{"formula": "Al5P2As2Bi", "sg": "R3m, no. 160", "case": "under biaxial strain of -1% in the (0001) plane", "xc": "MS0", "density of states within about 0.2 eV of the Fermi level [states/eV per atom]": 0.054}
{"formula": "PbZrTiSe6", "sg": "R3, no. 146", "xc": "r²SCAN+rVV10", "density [g/cm³]": 6.017, "mean distance to the nearest neighbour [Å]": 2.617, "lattice constant a [Å]": 6.624, "lattice constant c [Å]": 17.87, "mean distance from the Pb site to its 6 nearest neighbours [Å]": 2.881}
{"formula": "Si7C", "sg": "P-4m2, no. 115", "case": "under biaxial strain of -0.5% in the (001) plane", "xc": "GFN1-xTB (tight binding)", "density of states within about 0.2 eV of the Fermi level [states/eV per atom]": 0.045, "energy relative to the unstrained cell [meV/atom]": 0.542, "mean in-plane stress, positive in tension [GPa]": -0.853}
{"formula": "calcium selenate (CaSeO4)", "sg": "I-4, no. 82", "xc": "TASK", "remark": "doubtful", "hole mass (harmonic mean over directions) [m_e]": 7.264}
{"formula": "PtK2S2", "sg": "Cmc2_1, no. 36", "xc": "HSE", "calculated band gap [eV]": 2.45}
{"formula": "Rb4HClBr2", "sg": "P2/m, no. 10", "xc": "HSE", "formation energy [eV/atom]": -1.51}
{"formula": "magnesium telluride (MgTe)", "sg": "R3m, no. 160", "case": "under biaxial strain of -0.5% in the (0001) plane", "xc": "mBEEF", "calculated band gap [eV]": 3.44, "experimental value": "unstrained MgTe (phase not stated): band gap 3.6 eV"}
{"formula": "InAg4Au", "sg": "Pm, no. 6", "xc": "AM05", "calculated band gap [eV]": 0.00}